DFT results

At the Boltzmann equation in PET-OMAD, on a structure that the potential relaxed and DFT didn't level, AlSiTe (space group R-3m, No. 166) (temperature: 300) shows an average phonon thermal conductivity at 300 K from Boltzmann transport with an ML potential of 19.30 W/(m·K), a lattice thermal conductivity along the most conductive direction at 300 K from the Boltzmann transport equation with a machine-learned potential of 27.94 W/(m·K), a lowest principal lattice thermal conductivity (LTC) at 300 K from a phonon BTE calculation with a machine learning potential (MLP) of 2.01 W/(m·K), a max-to-min anisotropy ratio of the phonon thermal conductivity at 300 K from BTE calculations with a machine-learned force field of 13.89, an average lattice thermal conductivity without isotope scattering at 300 K from the Boltzmann transport equation with a machine-learned interatomic potential of 22.21 W/(m·K) and a mode-averaged relative phonon linewidth ⟨Γ/ω⟩ (MLFF + BTE, 300 K) of 0.55 %.

At the Boltzmann equation in PET-OMat, on a structure that the potential relaxed and DFT didn't level, Mn₂O₆Sc (space group P-31m, No. 162) (temperature: 300) (remark: without scattering by electrons or spins; metallic, and in good metals electrons carry most of the heat; the lattice part leaves out scattering by electrons, so may be too high) shows an average phonon thermal conductivity at 300 K from Boltzmann transport with an ML potential of 9.31 W/(m·K), a lattice thermal conductivity along the most conductive direction at 300 K from the Boltzmann transport equation with a machine-learned potential of 10.65 W/(m·K), a lowest principal lattice thermal conductivity (LTC) at 300 K from a phonon BTE calculation with a machine learning potential (MLP) of 6.64 W/(m·K), a max-to-min anisotropy ratio of the phonon thermal conductivity at 300 K from BTE calculations with a machine-learned force field of 1.60, an average lattice thermal conductivity without isotope scattering at 300 K from the Boltzmann transport equation with a machine-learned interatomic potential of 9.32 W/(m·K) and a MLIP lattice thermal conductivity in the a direction at 300 K from the phonon BTE of 10.65 W/(m·K).